Computed values

PBEsol gives a (11-20)-oriented surface of CrKS2 (R-3m, no. 166) (3.6 Å thick film) a net spin moment of 0.75 μB per atom.
PBEsol predicts that the (100) surface of SiGe (Ama2) (7.8 Å film, hydrogen-capped) has an ionization energy of 4.57 eV.